V_As–S complex near the Al2O3/cation-terminated In0.5Ga0.5As(001) interface, 2.0 Å into In0.5Ga0.5As from interface 1 (cation-terminated top (001) face of In0.5Ga0.5As, in contact with Al2O3) by HISS (remark: one site in one model; includes a wider rearrangement of the stack; not checked against measurements) → detachment energy of sulfur as a free atom, with the charge state staying at +1 5.26 eV, detachment energy of sulfur as a free atom, with the charge state staying at 0 4.48 eV, detachment energy of sulfur as a free atom, with the charge state staying at -1 3.71 eV, binding energy (BE) relative to gas-phase atomic S (EF − E_VBM = 0 in In0.5Ga0.5As, positive means bound) 5.26 eV, S binding energy Eb (free-atom reference, positive if bound, EF at In0.5Ga0.5As midgap) 5.26 eV, binding energy relative to an isolated S atom with the Fermi level at the conduction band minimum of In0.5Ga0.5As (positive = bound) 5.25 eV
Si dangling bond (backed by three Si) with added S near the interface of SiO2 on Si0.75Ge0.25(001) strained to Si, 0.8 Å from interface 2 on the Si0.75Ge0.25 side by r2SCAN (remark: one site in one model; the site was built around H, so may be tight; a lower structure may be missing; the passivant also bonds to other atoms; its depth differs with its charge; not checked against measurements) → detachment energy of sulfur as a free atom, with the charge state staying at -1 3.41 eV, binding energy relative to an isolated S atom with the Fermi level at the conduction band minimum of Si0.75Ge0.25 (positive = bound) 3.41 eV